Calculated properties

CsNi2CoO6 [P-31m], temperature: 300 by Boltzmann equation in r²SCAN+U → Tr(κph)/3 at 300 K from the phonon Boltzmann equation at the r2SCAN+U level 46.01 W m⁻¹ K⁻¹, relative contribution of phonon coherences to the lattice thermal conductivity at 300 K (BTE, r2SCAN+U) 1 %
Cs2LiCoF6 [P-3m1] by Boltzmann equation in r²SCAN+U → Tr(κph)/3 at 300 K from the phonon Boltzmann equation at the r2SCAN+U level 1.59 W m⁻¹ K⁻¹, lattice thermal conductivity along the least conductive direction at 300 K (BTE, r2SCAN+U) 1.16 W m⁻¹ K⁻¹, κL,max/κL,min at 300 K from the r²SCAN+U phonon BTE 2.12